* fluorite-type calcium difluoride, fluorine Frenkel disorder (per pair): RPA+ on r2SCAN's orbitals formation energy at infinite separation (fully ionized defects) 2.66 eV
* SiO2, neutral O vacancy, α-quartz, charge 0: RPA+ on r2SCAN's orbitals (remark: this method missed its lab check) formation energy E_f for μ = ½E(isolated O2) 5.64 eV
* rocksalt strontia, V_O[0], neutral charge state: HSE06 (remark: this method missed its lab check) formation energy E_f for μ = ½E(isolated O2) 6.45 eV
* rocksalt sodium iodide, V_I[0], neutral charge state, unpaired electrons: 1: RPA+ on HSE06's orbitals (remark: this method missed its lab check) formation energy E_f for μ = ½E(isolated I2) 4.18 eV
* HfO2, neutral O vacancy (on the site with bonds of Hf 2.14, Hf 2.16, Hf 2.24, Hf 2.25 Å), monoclinic, charge 0: RPA+ on HSE06's orbitals (remark: this method missed its lab check) formation energy E_f for μ = ½E(isolated O2) 6.91 eV
* rocksalt potassium fluoride, V_F[0], neutral charge state, unpaired electrons: 1: CCSD(T) embedded in RPA+ (remark: not checked against measurements) formation energy E_f for μ = ½E(isolated F2) 6.77 eV
* ordered crystalline indium gallium zinc oxide, V_O[0] (on the site with bonds of Ga 1.89, Ga 1.89, Zn 2.00, Zn 2.34 Å), neutral charge state: RPA+ on HSE06's orbitals (remark: this method missed its lab check) formation energy E_f for μ = ½E(isolated O2) 4.91 eV
* bixbyite yttrium(III) oxide, V_O[0], neutral charge state: RPA+ on HSE06's orbitals (remark: this method missed its lab check) formation energy E_f for μ = ½E(isolated O2) 7.05 eV
* rocksalt calcia, V_O[0], neutral charge state: CCSD(T) embedded in RPA+ (remark: this method missed its lab check) formation energy E_f for μ = ½E(isolated O2) 7.44 eV
* fluorite-type thorium oxide, V_O[0], neutral charge state: CCSD(T) embedded in RPA+ (remark: this method missed its lab check) formation energy E_f for μ = ½E(isolated O2) 7.46 eV